crystal  system  method  remark  nuclear quadrupole coupling constant C_Q of ⁷¹Ga [MHz]
Ga2O3 (amorphous)  Ga atom (bonded to 4 O at 1.82 to 1.94 Å), pristine structure from quench run 7  r2SCAN with semicore states  such values missed their lab check; a learned potential made the glass  16.4